DFT results

DFT (PBEsol) run on WSeTe, neutral W vacancy (V_W) in a sheet, 36-atom cell (remark: doubtful) finished: net spin moment of the cell = 2.039 μB
DFT (PBE) run on HfSn₂GeO₈ (space group Pm), neutral Sn vacancy (V_Sn) (site 2 of 2), 24-atom cell (remark: doubtful: the moment doesn't fit the electron count, so bands are partly filled on this k-mesh) finished: net spin moment of the cell = 1.314 μB, largest spin moment on one atom = 0.438 μB